Simulation summary

Within PBE0-D3(BJ), the gas-phase reaction InHBr2 → InHBr + Br is found to have a In-Br distance to the leaving ligand in the reactant of 2.452 Å, a total Wiberg-Mayer bond order to the leaving ligand of 0.99, a relaxed force constant of the bond that breaks of 183 N/m, a Bader charge on the leaving ligand in the reactant of -0.52 e and an electronic dissociation energy to unrelaxed fragments of 351 kJ/mol.